First-principles data

| formula | space group | theory | result |
|---|---|---|---|
| Cs2MgCl4 (cesium magnesium chloride) | I4/mmm, No. 139 | r²SCAN | shear modulus (Hill average) 8.87 GPa; Young's modulus (Hill average) 23.34 GPa; elastic constant C11 39.39 GPa; elastic constant C12 13.09 GPa; elastic constant C13 11.49 GPa; elastic constant C33 39.05 GPa |
| PtAgO2 (platinum silver oxide) | P2/m, No. 10 | MACE-MPA-0 (machine-learned potential) | shear modulus (Hill average) 28.55 GPa; Young's modulus (Hill average) 77.61 GPa; Poisson's ratio (Hill average) 0.359; longitudinal speed of sound in a polycrystal 3.643 km/s; transverse speed of sound in a polycrystal 1.707 km/s; elastic Debye temperature 236.3 K |
| Br2S2Zr | C2/m, No. 12 | rVV10 | shear modulus (Hill average) 11.82 GPa; Young's modulus (Hill average) 30.38 GPa; Poisson's ratio (Hill average) 0.285 |
| ScBiFe2O6 (scandium bismuth iron oxide) | R3, No. 146 | SevenNet-l3i5 (machine-learned potential) | shear modulus (Hill average) 58.17 GPa; Young's modulus (Hill average) 152.9 GPa; elastic constant C11 248.2 GPa; elastic constant C12 128.9 GPa; elastic constant C13 85.77 GPa; elastic constant C33 172.6 GPa |
| intermetallic CrPt12Pd3 | P4/mmm, No. 123 | SevenNet-0 (machine-learned potential) | shear modulus (Hill average) 52.25 GPa; Young's modulus (Hill average) 145.3 GPa; elastic constant C11 254.8 GPa; elastic constant C12 204.5 GPa; elastic constant C13 202.5 GPa; elastic constant C33 255.8 GPa |
| intermetallic Ca2ScAg3 | P4/mmm, No. 123 | PET-OMAD-S (machine-learned potential) | shear modulus (Hill average) 23.61 GPa; Young's modulus (Hill average) 61.30 GPa; elastic constant C11 72.37 GPa; elastic constant C12 42.58 GPa; elastic constant C13 37.01 GPa; elastic constant C33 77.69 GPa |
| Au2C3Se3 | P-1, No. 2 | PET-OMAD-S (machine-learned potential) | shear modulus (Hill average) 11.57 GPa; Young's modulus (Hill average) 29.33 GPa; highest zone-centre vibration of the computed cell 1463 cm⁻¹; Poisson's ratio (Hill average) 0.267; longitudinal speed of sound in a polycrystal 2.241 km/s; transverse speed of sound in a polycrystal 1.263 km/s |
| intermetallic LaAuAl | Imm2, No. 44 | PET-MAD-S 1.6 (machine-learned potential) | shear modulus (Hill average) 28.97 GPa; Young's modulus (Hill average) 75.44 GPa; Poisson's ratio (Hill average) 0.302; longitudinal speed of sound in a polycrystal 3.494 km/s; transverse speed of sound in a polycrystal 1.861 km/s; elastic Debye temperature 214.6 K |
| Cs3InBr4 (cesium indium bromide) | I4/mmm, No. 139 | PET-OMAD-S (machine-learned potential) | shear modulus (Hill average) 5.57 GPa; Young's modulus (Hill average) 14.86 GPa; elastic constant C11 33.12 GPa; elastic constant C12 5.07 GPa; elastic constant C13 6.02 GPa; elastic constant C33 32.70 GPa |
| TiCoGe (titanium cobalt germanide) | Pnma, No. 62 | PET-OMat-S (machine-learned potential) | shear modulus (Hill average) 73.30 GPa; Young's modulus (Hill average) 190.1 GPa; highest zone-centre vibration of the computed cell 308.8 cm⁻¹; Poisson's ratio (Hill average) 0.296; longitudinal speed of sound in a polycrystal 5.951 km/s; transverse speed of sound in a polycrystal 3.201 km/s |
| Zr2VMnGe2 | P-4m2 | PET-OMat-S (machine-learned potential) | shear modulus (Hill average) 62.38 GPa; Young's modulus (Hill average) 162.4 GPa; elastic constant C11 174.3 GPa; elastic constant C12 140.5 GPa; elastic constant C13 87.65 GPa; elastic constant C33 248.9 GPa |
| WCr3Al2C2 (tungsten chromium aluminum carbide) | P3m1, No. 156 | PET-OMat-S (machine-learned potential) | shear modulus (Hill average) 111.3 GPa; Young's modulus (Hill average) 276.1 GPa; elastic constant C11 325.7 GPa; elastic constant C12 83.75 GPa; elastic constant C13 116.1 GPa; elastic constant C33 313.5 GPa |
| Pt3SSe3Te2 | Cm, No. 8 | PET-OMAD-S (machine-learned potential) | shear modulus (Hill average) 28.45 GPa; Young's modulus (Hill average) 73.46 GPa; Poisson's ratio (Hill average) 0.291; longitudinal speed of sound in a polycrystal 3.157 km/s; transverse speed of sound in a polycrystal 1.714 km/s; elastic Debye temperature 205.9 K |
| C4Hf7O2S2Zr | Pm, No. 6 | SevenNet-l3i5 (machine-learned potential) | shear modulus (Hill average) 71.00 GPa; Young's modulus (Hill average) 189.1 GPa; highest zone-centre vibration of the computed cell 619.0 cm⁻¹; energy of mixing from Zr4C2SO and Hf4C2SO in the R-3m structure 0.446 meV/atom; Poisson's ratio (Hill average) 0.332; longitudinal speed of sound in a polycrystal 5.024 km/s |
| Al2Se2Te | I41md | GGA-PBEsol | shear modulus (Hill average) 16.71 GPa; Young's modulus (Hill average) 40.65 GPa; elastic constant C11 55.41 GPa; elastic constant C12 10.64 GPa; elastic constant C13 11.19 GPa; elastic constant C33 40.13 GPa |
| Nb4Pt5 | I4/mmm | PET-OMat-S (machine-learned potential) | shear modulus (Hill average) 78.38 GPa; Young's modulus (Hill average) 209.9 GPa; elastic constant C11 313.2 GPa; elastic constant C12 156.4 GPa; elastic constant C13 185.4 GPa; elastic constant C33 276.0 GPa |
| intermetallic Cu8Al | I4/mmm, No. 139 | EAM (force field) | shear modulus (Hill average) 50.97 GPa; Young's modulus (Hill average) 136.8 GPa; elastic constant C11 233.3 GPa; elastic constant C12 70.65 GPa; elastic constant C13 128.6 GPa; elastic constant C33 175.3 GPa |
| Cd8SSe3Te4 | Pm, No. 6 | MACE-MPA-0 (machine-learned potential) | shear modulus (Hill average) 12.99 GPa; Young's modulus (Hill average) 34.91 GPa; highest zone-centre vibration of the computed cell 237.9 cm⁻¹; energy of mixing from Cd2SeTe and Cd2STe in the R3m structure -0.780 meV/atom; Poisson's ratio (Hill average) 0.344; longitudinal speed of sound in a polycrystal 3.212 km/s |
| intermetallic PtAgCu2 | I4/mmm, No. 139 | MACE-MPA-0 (machine-learned potential) | shear modulus (Hill average) 43.03 GPa; Young's modulus (Hill average) 117.0 GPa; elastic constant C11 197.4 GPa; elastic constant C12 93.96 GPa; elastic constant C13 131.2 GPa; elastic constant C33 145.8 GPa |